Simulation summary

MS1 predicts that Ta4GaTe2Se2S4 (space group Imm2) (remark: doubtful: the cell and its end members may not have kept one structure) has a ΔH_mix relative to Ta4GaTe4S4 (F-43m) and Ta4GaSe4S4 (F-43m) of 5.268 meV per atom.
PET-MAD-S 1.6 (machine-learned potential) predicts that Ta4GaTe3SeS4 (space group R3m) (remark: doubtful: the cell and its end members may not have kept one structure) has a ΔH_mix relative to Ta4GaTe4S4 (F-43m) and Ta4GaSe4S4 (F-43m) of 5.425 meV per atom.